Formula, Space group, System, Method, Remark, Ionization energy [eV], measured
In2Te5, -, two-dimensional crystal, HSE06@PBE, -, 5.31, -
ferruccite (NaBF4), Cmcm, "(001) surface, 13.7 Å film", PBE+D3, -, 9.23, -
ordered In0.5Al0.5Sb, R3m, "(11-20) surface, 6.8 Å thick film", GGA-PBE, -, 4.77, -
γ-SnF2, P4_12_12, "(001) surface, 8.2 Å thick film", GGA-PBEsol, -, 5.78, -
monoclinic AlGaO3, C2/m, "(100) surface, 5.8 Å thick film", RPBE, -, 6.64, -
argutite (GeO2), -, "(001) surface, 7.2 Å thick film", DFT-LDA, -, 7.14, -
FeC2N2Te2, C2/m, "two-dimensional crystal, 2 layers thick", HSE06 hybrid DFT, doubtful, 5.03, -
ordered GaTe0.25Se0.25S0.5, Cm, "two-dimensional crystal, 1-layer-thick film", rev-vdW-DF2, doubtful, 5.72, -
Si-I, -, "(111) surface, H-terminated 6.3 Å slab", HSE06@PBE, -, 5.27, -
In3P2As, I-4m2, "(100) surface, 8.5 Å film", HSE06@PBE, -, 5.45, -
ZnNaP, P4/nmm, "(100) surface, 8.0 Å thick film", HSEsol, -, 4.06, -
CdCl2, R-3m, "sheet, 1 layer", DFT-LDA, -, 7.98, -
SnPbO2, Pmma, "two-dimensional crystal, 2 layers thick", r2SCAN+rVV10, -, 4.41, -
SrH2, Fm-3m, "(111) surface, 16.9 Å thick film", HSE06@PBE, -, 4.62, -
ScPO4, I-4, "(100) surface, 5.7 Å thick film", PBE0, -, 9.35, -
WMoTe4, C2/m, "sheet, 1 layer", rev-vdW-DF2, -, 5.00, -
BiSI, Pnma, "(010) surface, 6.2 Å thick film", r2SCAN meta-GGA, -, 5.83, "BiSI (Pnma): ionisation energy 6.1 eV (approximate, BiOI contamination on sample surface)"
ordered Ga0.8Al0.2As0.8Sb0.2, Cm, "(010) surface, 4.1 Å thick film", GGA-PBE, -, 5.07, -
ScSbSe2Te, R3m, "two-dimensional crystal, 1-layer-thick film", AM05, doubtful, 5.93, -
ordered InSe0.5S0.5, R3m, "two-dimensional crystal, 2 layers thick", HSE06 hybrid DFT, -, 6.21, -
orthorhombic tridymite (SiO2), C222_1, "(110) surface, 13.2 Å thick film", HSE06 hybrid DFT, -, 7.60, SiO2 (amorphous): ionisation energy 9.4 eV
beta-GaS, P6_3/mmc, "two-dimensional crystal, 3 layers thick", rev-vdW-DF2, -, 6.01, GaS (P63/mmc): ionisation energy 6.5 eV
ordered Mg0.5Zn0.5Te, R3m, "(11-20) surface, 6.6 Å thick film", HSE06@PBE, -, 5.94, -
1T-HfSe2, -, "two-dimensional crystal, 4 layers thick", LAK, -, 5.83, -
Ga2AsBi, R3m, "(11-20) surface, 4.2 Å thick film", vdW-DF-cx, -, 4.65, -
Si2CGe, R3m, "(11-20) surface, 3.6 Å film", GGA-PBE, -, 5.01, -
ordered Ge0.25Si0.75, P3m1, "(11-20) surface, H-terminated 15.6 Å slab", GGA-PBEsol, -, 4.39, -
CdI2-type MgI2, P-3m1, "sheet, 3 layers", r2SCAN+D3(BJ), -, 6.70, -
GaScO3, R-3, "(11-20) surface, 7.8 Å thick film", GGA-PBE, -, 6.56, -
ordered In0.5Ga0.5Se0.5Te0.5, P3m1, "two-dimensional crystal, 4 layers thick", HSE06@PBE, doubtful, 5.02, -
zinc-blende CdSe, F-43m, "(110) surface, 11.0 Å film", GGA-PBE, -, 5.67, "CdSe (phase not stated): ionisation energy 6.62 eV (single crystal, (110) face, 1x1 surface)"
CaCN2, R-3m, "(11-20) surface, 5.6 Å thick film", PBE0@PBE, -, 5.22, -